Computed values

Task: estimate the rev-vdW-DF2 result for CHCCHCHCHC adsorbed on the Pt (111) facet.
Answer: smallest bond length between C of the adsorbate and Pt of the surface 2.02 Å and maximum C-C bond length within the adsorbate 1.41 Å